r2SCAN molecular dynamics gives one impact of a neutral 5 eV H atom on clean amorphous InGaZnO₄ surface (incident along the normal, aimed at a point 0.1 Å from the highest In atom, on a line that passes 1.69 Å from O at the top and 0.10 Å from In 1.2 Å below the top, slab at 0 K, depths below the host's highest atom, negative above it) (remark: one trajectory, not a mean; a learned potential made the glass) a distance between the projectile and the closest atom at time 0.3 fs of 2.86 Å, a distance between the projectile and the closest atom at time 2.3 fs of 2.39 Å, a distance between the projectile and the closest atom at time 4.3 fs of 1.99 Å, a distance between the projectile and the closest atom at time 6.4 fs of 1.60 Å, a distance between the projectile and the closest atom at time 8.6 fs of 1.18 Å and a distance between the projectile and the closest atom at time 10.2 fs of 1.40 Å.